orthorhombic Sb2S3, point defect W_{Sb}, substitutional on Wyckoff letter c (multiplicity 4), sulfur coordination number 5, mean neighbour distance 2.70 Å | hybrid DFT (HSE06) | r_min(W–S), charge state q = 0 2.42 Å | magnitude of the W displacement from its lattice site for defect charge 0 0.26 Å | r_min(W–S), charge state q = -2 2.43 Å | magnitude of the W displacement from its lattice site for defect charge -2 0.28 Å